DFT results

Task: estimate the HSE06-D3(BJ)//r2SCAN+rVV10 with a ωB97M-V cluster correction result for the reaction N-H* + Ge(OEt)4 → N-Ge(OEt)3* + EtOH (first ligand exchange) on (0001) face of β-Si$_3$N$_4$ bearing 6.0 NH$_2$ and 6.0 NH per 100 Å² (cell area 1.50 nm²) (remark: r2SCAN+rVV10 missed its lab check on barriers).
Answer: forward barrier from the adsorbed state 0.69 eV, energy of the activated complex with the isolated reactants taken as zero -0.21 eV, reverse energy barrier from the product state before desorption 0.70 eV and maximum rise in energy from any state to a later one on the full reaction and desorption profile 0.69 eV

Q: What does r2SCAN+rVV10 give for the reaction SbCl3(g) → SbCl2* + Cl* (dissociative adsorption; SbCl2 goes to the Ge rest atom and Cl to the Ge adatom) at an adatom and the nearest rest atom (bare Ge and bare Ge) on clean Ge(111) 2×2 surface with Ge adatoms (1.66 nm² supercell) (remark: this method missed its lab check on barriers; no saddle was found; the barrier from the intact adsorbed state is unknown)?
A: The activation energy relative to the initial point of the path is 0.00 eV.

Q: What does r2SCAN+rVV10 give for the etch step (*O)2SiF2 + H2O(g) → (*O)SiF2(OH) + *OH (H2O breaking the Si-O back bond; once the site has reacted with 1 HF) on (101) α-cristobalite SiO$_2$ bearing 4.9 NH$_2$ groups per nm² (cell area 1.63 nm²) (remark: this method missed its lab check on barriers; the surface is metastable, as it has a lower form)?
A: The forward barrier from the adsorbed state is 1.29 eV, the transition-state energy minus the sum of the isolated reactant energies is 0.79 eV and the ΔE‡_rev is 0.77 eV.

Q: What does rev-vdW-DF2//r2SCAN+rVV10 give for the etch step H2O2(g) → H2O (near the surface, with no covalent bond to it) + O (on the site's own Si and its neighbour Si), with the surface's Si-Si parted (the first reaction of H2O2 near the Si-Si back bond of (*Si)(*SiH)SiF2; once the site has reacted with 1 HF) on Si(110) with a single hydrogen atom chemisorbed on each first-layer silicon atom (cell area 1.25 nm²) (remark: r2SCAN+rVV10 missed its lab check on barriers; another bond may react more easily)?
A: The forward barrier from the adsorbed state is 0.21 eV, the transition-state energy minus the sum of the isolated reactant energies is -0.10 eV and the ΔE‡_rev is 5.12 eV.

Q: What does HSE06-D3(BJ)//r2SCAN+rVV10 give for the reaction H2S → SH* + H* (dissociative adsorption) on bare InP film surface, (110) orientation (1.47 nm² supercell) (remark: r2SCAN+rVV10 missed its lab check on barriers)?
A: The E$_a$ (relative to the adsorbed state) is 0.93 eV, the ΔE‡ measured from the infinitely separated reactants is -0.04 eV and the backward reaction barrier is 1.21 eV.

Task: estimate the RPBE//r2SCAN+rVV10 result for the reaction Br* + H* → HBr (ligand's removal by adsorbed hydrogen; following HBr → Br* + H*) on clean Pt(111) (1.07 nm² supercell) (remark: not checked against measurements; its electronic state is in doubt; the products lie above the transition state; the saddle covers only part of the step; the saddle may be that of another motion).
Answer: forward reaction barrier, E$_a$,fwd 0.16 eV and maximum uphill energy along the full pathway through desorption, from any state to any later one 0.68 eV

Q: What does RPBE//r2SCAN+rVV10 give for the etch step HF(g) → F (on 1 Mo) + H (on 1 N) (HF splitting its H-F bond, starting over Mo and N) on clean β-Mo$_2$N(001) (1.44 nm² supercell) (remark: not checked against measurements; its electronic state is in doubt; r2SCAN+rVV10's magnetism here may be an artefact; the surface is metastable, as it has a lower form)?
A: The activation energy E$_a$, referenced to the adsorbed state is 0.13 eV, the relative energy of the transition state, with the separated reactants as zero is 0.07 eV and the backward reaction barrier is 0.83 eV.

Q: What does HSE06-D3(BJ)//r2SCAN+rVV10 give for the reaction OH* + NH3 → NH2* + H2O (surface group's replacement) on amorphous InGaZnO$_4$ with a surface OH density of 6.9 nm⁻² (cell area 1.16 nm²) (remark: not checked against measurements; a higher saddle may lie on the way; one patch of a glass that a learned potential made; the barrier may be largely the molecule's release from another site)?
A: The forward barrier from the adsorbed state is 0.83 eV, the energy of the activated complex with the isolated reactants taken as zero is -0.12 eV, the reverse energy barrier from the product state before desorption is 0.63 eV and the maximum rise in energy from any state to a later one on the full reaction and desorption profile is 1.20 eV.